Simulation summary

Q: What does PBEsol ΔSCF on HSE06 geometries give for a Si atom (bonded to 1 O at 1.68 Å and 3 Si at 2.36 to 2.39 Å; 1.7 Å from the defect's centre; 2.5 Å into the Si from the interface) at a regular Si-Si bond with added 2 H (charge 0; 1.3 Å into the Si from the interface) in a stack of SiO2 on (001) silicon (model 2) (remark: atoms' shifts narrowly missed their lab check; one small model of the interface; atoms move off their sites; the named bond stays whole, and another breaks; the frozen core made Si's shifts 12% too large in test molecules)?
A: The Si 2p core-level shift relative to the same atom in the defect-free structure is -0.03 eV, the Si 2p chemical shift due to initial-state effects, relative to the same atom in the defect-free system is -0.14 eV and the final-state contribution to the Si 2p core-level shift relative to the same atom without the defect is 0.11 eV.

Task: estimate the HSE06 ΔSCF on r2SCAN geometries result for the F-Ge pair (F_i–Ge_Si) in Si (charge +1, atom: Si with 1 F at 1.75 Å, 2 Si at 2.32 Å and 1 Ge at 2.36 Å, 1.7 Å from the defect) (remark: such values missed their lab check; one k-point can split like atoms by about 0.3 eV; the frozen core may make Si's shifts 10 to 20% too large).
Answer: Si 2p core-level shift relative to the perfect crystal 1.67 eV